Calculated properties

a shorted capacitor of monoclinic (P21/c) ZrO2 (001) between O-ended IrO2(100) electrodes, 8 cation planes thick, clamped to the polar phase's lattice, twofold axis a along the polar phase's long axis, rutile IrO2 strained to fit the film, single domain by r²SCAN+rVV10 (remark: not checked against measurements; an electrode reconstructed; an electrode reconstructed in the reference capacitor; an interface reacted in the reference capacitor; the film didn't stay polar in the reference capacitor) => energy relative to the same capacitor with a film that started polar 44 meV per formula unit